Simulation summary

magnesium aluminum sulfide Mg6AlS8 in No. 225 / DFT-r2SCAN / plasma frequency 1.91 eV / rms Fermi velocity 2.17 ×10⁵ m/s / resistivity times mean free path 31.4 ×10⁻¹⁶ Ω m²